DFT results

According to HSE06 hybrid DFT, Mn3FeGaS6 in P63 has a net magnetic moment μ of 0.00 μB/atom.
According to r²SCAN+rVV10, ordered Cs0.75Rb0.25Te in P-6m2, hexagonal has a net magnetic moment μ of 0.00 μB/atom.